DFT (LDA) predicts that orthorhombic TiCr3 [Immm, no. 71] has a density of states within about 0.2 eV of the Fermi energy of 0.837 states/eV per atom and a mean carrier speed at the Fermi energy of 3.508 10⁵ m/s.